DFT results

| Compound | Space group | Method | Formation energy per atom [eV/atom] |
|---|---|---|---|
| TbIn(PO4)2 | I-4m2, #119 | r2SCAN | -2.75 |